formula  symmetry  method  result
Lu2Sc2SiBiTe2(1 0 1) slab  C2/m  DFT (r2SCAN)  surface energy 0.57 J/m2
In4ZnHg3Cs4Te12(0 0 1) slab  C2/c  DFT (r2SCAN)  surface energy 0.15 J/m2
Ti2WAl  P4/mmm  r²SCAN, intrinsic part, bands filled at 300 K  spin Hall conductivity in r2SCAN 93 ħ/e S/cm; spin Hall conductivity in r2SCAN with the spin along its own flow 36 ħ/e S/cm
InMg4(3 1 0) slab  I4/m  DFT (r2SCAN)  work function 3.78 eV
Ca3Sr2Si5  Cmcm  DFT (r2SCAN)  bulk modulus 52 GPa
Mg2GeSiAs4  I-4  r²SCAN+rVV10  volume 23.8 Å³/atom
half-Heusler SnPtMg  -  r²SCAN, from the optical spectrum  plasma energy of the free electrons 7.36 eV
half-Heusler RuZrTe  -  r²SCAN+rVV10  density 8.61 g/cm³; energy above competing phases -61 meV/atom; cohesive energy 5.89 eV/atom